Computed values

At the rev-vdW-DF2 level, the band of the symmetric C-H stretch of CH3 bonded to C (2 modes per cell) at the reacting site before the step O-H* + (O)2Hf(NEtMe)2* → (O)3Hf(NEtMe)* + HNEtMe (earlier: Hf(NEtMe)4 binds at O-H and loses NEtMe as HNEtMe, then the grafted group loses NEtMe as HNEtMe to another O-H) on amorphous SiO2 with 4.1 OH per nm² (1.5 nm² cell) (remark: one small patch, and a learned potential made the glass) shows an average length of the stretching bonds of 1.103 Å.
According to HISS, C on O's site next to a vacancy of O in beta-Ga2O3 (space group C2/m) (on the O site with 3 Ga neighbours at a mean 1.91 Å and the O site with 4 Ga neighbours at a mean 2.01 Å, net spin 1 μB at charge +1 and 0 μB at charge 0, in a metastable form at charge +1) (remark: one charge is never the lowest (negative U); such barriers missed their lab check, and real ones can be far lower) has a classical e⁻ capture barrier (CCD curve crossing, q_initial = +1) of 0.12 eV and an activation barrier for capture of an electron at charge +1, Marcus model of 0.14 eV.
According to r2SCAN+rVV10//rev-vdW-DF2, the surface reaction CH₃N(CH₂)CHCH_ads → CH₃N(CH)CHCH_ads + H_ads on CoSi₂(110), Co/Si termination (remark: not checked against measurements) has a ΔE_rxn (species adsorbed separately) of -0.04 eV.
According to r2SCAN ΔSCF on r2SCAN+rVV10 geometries, a Cl atom (bonded to Ti, and to Al of the surface; one of 2 alike) of intact adsorbed TiCl4 on AlN(0001) with 75% F coverage relative to the top-layer Al sites (coverage = 1.00/nm2) (remark: its lab check passed, but had no case like this; the slab has an unscreened polarization field; the slab's own field lowers the top's lines by roughly 0.55 eV against the substrate's; a bond of the surface opens) has a Cl 2p3/2 binding energy (referenced to the vacuum level of the adsorbate-free surface, calibrated to one measured line) of 205.52 eV.
At the rev-vdW-DF2 level, Ni/Si-terminated NiSi(010) with N in a subsurface interstitial position (b < a < c setting, least strongly bound N of an adlayer of 10.4 nm⁻² (6/cell), others kept on the surface, lowest-energy subsurface site ≤ 2.15 Å deep) (remark: this method missed its lab check on pure metals; a host atom moved far off its site; metastable, as a structure with a displaced host atom lies lower) shows an energy relative to adsorbed N of 0.65 eV.
At the harmonic transition-state theory on rev-vdW-DF2 level, the conversion of adsorbed Al(CH₃)₂Cl and adsorbed NiCl₂ into adsorbed Al(CH₃)₂Cl₂ and adsorbed NiCl on Al-terminated Ni₂Al₃(101̄1) (remark: this method missed its lab check on barriers; a lower path, on which other bonds change too, may exist) shows a log10 of the forward rate constant in site⁻¹ s⁻¹ at 200 °C and unit coverages of 3.7, a log10 of the forward rate constant in site⁻¹ s⁻¹ at 300 °C and unit coverages of 5.3, a log10 of the forward rate constant in site⁻¹ s⁻¹ at 400 °C and unit coverages of 6.5 and a log10 of the reverse rate constant in s⁻¹ at 300 °C, per site at unit coverages of 5.3.
At the rev-vdW-DF2 level, subsurface interstitial H under the Si/Ti-terminated TiSi(210) surface (axes b < c < a, the most weakly bound atom of an adsorbed layer of 10.3 H atoms/nm² (10 per cell), with the others left on the surface, most stable site 2.15 to 4.3 Å deep) (remark: this method missed its lab check on pure metals) shows an energy relative to adsorbed H of 0.13 eV.
According to r2SCAN ΔSCF on r2SCAN+rVV10 geometries, an F atom (bonded to C; accepting an H bond from O; one of 3 alike) of intact adsorbed hexafluorobutadiene on hydroxyl-covered monoclinic ZrO₂(1̄11) with a bridging OH density of 4.5 × 10¹⁴ cm⁻² (coverage = 0.75/nm2) (remark: not checked against measurements) has a F 1s initial-state CLS relative to the F bonded to C in the free C₄F₆ molecule, mean of 3 such atoms of -0.96 eV.
According to r2SCAN meta-GGA, Y_La–Ge_La in hexagonal La₂O₃ (charge +1, atom: Ge with 4 O at 1.76 to 1.81 Å, part of the defect) has a net Bader charge on Ge in the ground state of 2.37 e.
According to r2SCAN+rVV10, isolated Al_ad on Ta(110) (biaxial tension, ε = 3%) has a minimum adatom–Ta distance in the ground-state adsorption geometry of 2.60 Å, a vertical distance above the outermost atom of the clean surface, at the minimum-energy site of 1.75 Å, a net Bader charge at the lowest-energy adsorption site of 0.13 e and an absolute Hirshfeld spin moment of the adatom at its most stable site of 0.01 Bohr magnetons.
According to HSE06 ΔSCF on r2SCAN+rVV10 geometries, a Mo atom (in a molecule with no bond to the surface; bonded to 6 C) of intact adsorbed Mo(CO)6 on a-HfO₂ (6.7 OH/nm²) (coverage = 0.84/nm2) (remark: its lab check passed, but had no case like this; one small patch, and a learned potential made the glass; its calibration, in a metal, may not carry over; less sure for a transition metal in a compound) has a Mo 3d5/2 binding energy (referenced to the vacuum level of the adsorbate-free surface, calibrated to one measured line) of 234.02 eV.
According to r2SCAN+rVV10 on rescaled PBEsol geometries, a Pt(221) slab (space group Fm3̄m) (miscut from (111), without reconstruction) (remark: not checked against measurements) has a work function φ of 5.54 eV. In experiments on Pt (Fm-3m), the work function is 5.7 eV.
According to DFT (PBEsol), an isolated Al adatom on Al(111) with 0.25 ML of Ti substituted into the surface layer (remark: the same calculation in r2SCAN+rVV10 missed its lab check on metal adatoms; the added element's arrangement is assumed) has an energy change on adsorbing an isolated atom on the surface (negative if bound) of -2.757 eV.
According to r2SCAN+rVV10, the ligand transfer F* + HCOOH → HCOO* + HF, which hands HCOO to a top Sc atom (originally bonded to 5 F) on ScF₃(100) slab at its fivefold-coordinated site (A = 1.62 nm² per surface cell) (remark: not checked against measurements; the product has a lower form) has a ΔE (separated reactants → separated products) of -0.09 eV and an E_des of the gaseous product of 1.42 eV.
According to PBEsol on HSE06 geometries, Hᵢ–Ca_Al in sapphire (Al₂O₃) (charge +2, spin 1, about C1 symmetry, nucleus: Ca with 6 O at 2.08 to 2.42 Å, part of the defect, 4.11 Å from the atom with the most spin) has an eQV_zz/h for ⁴³Ca of 4.71 MHz and a ∫(ρ↑ − ρ↓) dV over the atom's Voronoi cell of 0.030 electrons.
According to r2SCAN meta-GGA, a Ga atom (bonded to 5 O; 3.38 Å from the defect) at an O vacancy holding one H (charge -1; as H on metal; the missing O was bonded to 2 Ga and 1 Zn; nearest metals Ga at 1.8 Å, Ga at 1.8 Å, Zn at 2.4 Å, Zn at 3.0 Å and Zn at 3.3 Å) in amorphous gallium zinc oxide with an atomic Ga:Zn ratio of 1:1 (remark: such values missed their lab check; a learned potential made the glass; metals trap two of the electrons) has a NQCC C_Q for Ga-71 of -20.6 MHz and an asymmetry parameter η of the electric field gradient tensor of 0.72.